{"compound": "an extra F atom in amorphous Ta50Si20N30", "system": "mean over cells, at the most stable site", "method": "r2SCAN", "remark": "a most stable site has a host atom moved to another place, and a lower one may have been missed; a learned potential made the glass", "distance from F to the nearest host atom [Å]": 2.12, "coordination number of F": 3}
{"compound": "Si–N bond cleavage in Si(CH3)(NH2)2-NHSiH3 (SiCN cluster model) by OH⁻ and N(CH3)4⁺ in aqueous solution", "system": "3 additional explicit water molecules, 1 M preassociated etchant, associative pathway", "method": "ωB97M-V/SMD//B3LYP-D4", "remark": "this method missed its lab check; ωB97M-V's Si-N barriers are far below those from measured etch rates", "gas-phase electronic part of the Gibbs energy barrier at 25 °C [kJ/mol]": -10.4, "continuum solvation part of the Gibbs energy barrier at 25 °C [kJ/mol]": 7.5, "zero-point part of the Gibbs energy barrier at 25 °C [kJ/mol]": 15.2, "thermal enthalpy part of the Gibbs energy barrier at 25 °C [kJ/mol]": -3.8, "entropic (-TΔS) part of the Gibbs energy barrier at 25 °C [kJ/mol]": 62.7}
{"compound": "α-quartz SiO2(0001) with 9.7 geminal silanols per nm²", "system": "etch step (*O)SiF3 + CH3F(g) → *OCH3 + SiF4(g) (CH3F breaking the last Si-O back bond; once the site has reacted with 1 HF), 1.44 nm² cell", "method": "RPBE//r²SCAN+rVV10", "remark": "not checked against measurements", "adsorption energy before reaction (negative if bound) [eV]": -0.04, "reaction energy (from the separated reactants to the separated products, at the best site found) [eV]": -0.39}
{"compound": "In2O3(111) (bixbyite, clean surface)", "system": "surface In atom (bonded to 5 O, and to O of the adsorbate; 1.0 Å below the adsorbate-free surface's top heavy atom; one of 3 alike) beside reacted H2O2 (split into HO2 (on In) and H (on O)), adsorbate coverage of 0.56 per nm²", "method": "HSE06 ΔSCF on r²SCAN+rVV10 geometries", "remark": "other products may be lower", "core-level In 3d5/2 binding-energy shift (relative to the substrate's own line) [eV]": 0.24}
{"compound": "Mg solute at the Σ19 (116)/[1-10] symmetrical tilt grain boundary of bcc Mo", "system": "areal solute density 1/0.61 nm⁻²", "method": "PBEsol", "remark": "only its sign in r2SCAN was checked against measurements", "Rice-Wang change in the work of separation per solute atom (negative if embrittling) (solute at its most stable site on either fracture surface) [eV]": -1.35}
{"compound": "monoclinic HfO2", "system": "substitutional Si on the Hf site complexed with substitutional Lu on the Hf site (SiHf–LuHf), charge 0, spin 1/2, about C1 symmetry, nucleus: Lu with 7 O at 2.13 to 2.85 Å, part of the defect, 4.64 Å from the atom with the most spin", "method": "HSE06", "remark": "a lower, rearranged state exists", "net spin on the atom (in its Voronoi cell) [electrons]": 0.003, "net p spin on the atom (in its PAW sphere) [electrons]": 0.001, "net f spin on the atom (in its PAW sphere) [electrons]": 0.001}
{"compound": "pristine (110) surface of rutile TiO2", "system": "ordered monolayer of the thiol C11H25NS (R-SH → RS* + H*, R = 11-aminoundecyl, H* on a surface anion), coverage 5.23 molecules nm⁻², 2 per surface cell", "method": "optB88-vdW on rev-vdW-DF2 geometries", "remark": "not checked against measurements; sensitive to the slab's thickness; not every molecule is bonded to the surface; protons moved, so the layer isn't quite the equation's product", "reaction energy per molecule (from the uncoated surface and the gas, negative if favourable) [eV]": -2.07}
{"compound": "Rh", "space_group": "Fm-3m", "system": "cleavage through a sheet of Hf on Rh sites in the (111) plane, 4.0 Hf per nm² or 1 per 4 primitive cells of the plane, neutral cell, cut between atomic planes 2.19 Å apart", "method": "r²SCAN+rVV10 on r²SCAN geometries", "remark": "not checked against measurements; r2SCAN probably overstates the clean faces' magnetism", "change in the rigid work of separation per Hf atom (from the pure crystal's) [eV]": 0.14, "peak traction (in rigid separation, estimated at r2SCAN's peak opening) [GPa]": 36.1, "relative change in the peak traction (from the pure crystal's, estimated at r2SCAN's peak opening) [%]": -2.5}
{"compound": "bond-breaking step CH3CH2OH* → CH2CH2OH* + H* on chlorine-precovered ruthenium (0001), 5.9 Cl nm⁻²", "system": "slab area 1.02 × 10⁻¹⁴ cm² per cell", "method": "r²SCAN+rVV10//rev-vdW-DF2", "remark": "not checked against measurements", "reaction energy (each species adsorbed separately) [eV]": 0.18}
{"compound": "bare (10-10) β-Si3N4", "system": "C atom (in C6H17HfN3; bonded to 3 H and N; 3.3 Å above the adsorbate-free surface's top heavy atom; one of 2 alike) of reacted Hf(NMe2)4 (split into C6H17HfN3 (on N and Si), H (on N) and C2H6N (on Si)), adsorbate coverage of 0.76 per nm²", "method": "r²SCAN on r²SCAN+rVV10 geometries", "remark": "other products may be lower", "Bader charge of C (ground state) [e]": 0.37, "Bader charge of C (with the core hole, counting its charge) [e]": -0.76, "adsorbate's gain of Bader electrons with the core hole (which overstates the charge transfer)": 0.18, "range of the initial-state C 1s shifts over the like atoms (highest less lowest) [eV]": 0.33}
{"compound": "bare Ir(111) surface", "system": "ordered monolayer of the carboxylic acid C3H6O2 (R-COOH → RCOO* + ½ H2, R = ethyl), coverage 5.24 molecules nm⁻², 1 per surface cell", "method": "rev-vdW-DF2", "remark": "this kind of calculation missed its lab check", "monolayer thickness (from the uncoated surface's top atom to the molecules', not counting H) [Å]": 4.3}
{"compound": "Si DB with N_2O backbonding near the Si4O5N2/Si(001) interface", "system": "1.9 Å into the amorphous Si4O5N2 from interface 1, total charge 0, reaction: Si• + H2S → Si-SH + H", "method": "r²SCAN+rVV10", "remark": "one path at one site in one model; not checked against measurements", "energy of the initial state relative to the neutral dangling bond alone and H2S in the gas [eV]": -0.49, "energy of the transition state relative to the neutral dangling bond alone and H2S in the gas [eV]": 0.11, "energy of the final state relative to the neutral dangling bond alone and H2S in the gas [eV]": 0.06}
{"compound": "amorphous In-Ga-Zn-O (In:Ga:Zn = 3:1:2)", "system": "Zn atom (bonded to 5 O; 3.85 Å from the defect) at an O vacancy (charge 0; the missing O was bonded to 2 In, 1 Ga and 1 Zn; nearest metals In at 1.7 Å, Ga at 1.8 Å, In at 2.7 Å, Zn at 2.7 Å and Ga at 3.6 Å)", "method": "LAK on r²SCAN geometries", "remark": "such values missed their lab check; a learned potential made the glass; the sign means little, as η is near 1", "quadrupole coupling C_Q of ⁶⁷Zn [MHz]": 16.1}
{"compound": "amorphous ZrO2", "system": "reaction Zr-O + H2S → Zr-SH + H-O of one molecule with one Zr-O bond, at one 2.23 Å bond picked for a low transition state, with the attacked Zr bonded to 6 O, and the leaving O to 4 Zr at angles of 96°, 100° and 121° to the bond", "method": "r²SCAN on r²SCAN+rVV10 geometries", "remark": "barely checked against measurements; a learned potential made the glass; other bonds change too; probably about 0.2 eV too low, to judge by coupled cluster on molecules; the search is unsure in glasses with a metal; the attacked bond doesn't fully break", "transition-state energy (relative to the free gas and the empty glass) [eV]": 1.50}
{"compound": "diamond cubic Si", "space_group": "Fd-3m", "system": "Pt on Si's site next to interstitial Na, charge 0, spin 1/2, about C1 symmetry, nucleus: Pt with 4 Si at 2.32 to 2.38 Å and 1 Na at 2.67 Å, part of the defect and with the most spin", "method": "PBEsol on HSE06 geometries", "remark": "the ground state is unsure", "net spin on the atom (in its Voronoi cell) [electrons]": 0.155}
{"compound": "polar orthorhombic (Pca21) ZrO2 with N on 3.12% of the anion sites and compensating vacancies on 1.56% of the O sites", "system": "(111) film at -2% biaxial strain, Zr32O61N2 cell, uniform polarization reversal with the polar and spacer layers swapping roles", "method": "r²SCAN+rVV10", "mean travel of the anions relative to the cations [Å]": 0.569, "effective charge of an anion over its travel [e]": -2.01}